Calculated properties

We ran DFT-HSE06 on an Ag_In center in bixbyite indium oxide (charge -1, spin 1/2, on the In site with 6 O at a mean 2.19 Å, about C2 symmetry, nucleus: In with 6 O at 2.15 to 2.19 Å, 3.75 Å from the atom with the most spin, mean of 2 alike) (remark: the isotropic part lacks core polarization) and found that its ¹¹⁵In hyperfine A-tensor eigenvalue with the smallest absolute value is -11.0 MHz, its principal ¹¹⁵In hyperfine coupling constant of intermediate magnitude is -15.6 MHz and its ¹¹⁵In HFC tensor principal value of greatest magnitude is -16.0 MHz.